DFT results

PBEsol at r2SCAN's lattice run on quartz (silica) [P3221], C_Si–C_Si, charge +1, C1 symmetry, local vibrational mode: the 2nd highest of 5 (remark: its lab check passed, but had no case like this) finished: mode frequency (harmonic) = 1538 1/cm
DFT (PBEsol) run on Si(001)-(2×1) slab with the remaining surface sites passivated by hydrogen, band of the Ge-H stretch of GeH bonded to Ge and two Si (one mode per cell) at the reacting site after the step AsH3(g) → AsH2* + H* (at the two atoms of one dimer (bare Ge and bare Ge)), cell area 2.4 nm² (remark: the product may have lower forms) finished: harmonic normal-mode frequency = 2007 1/cm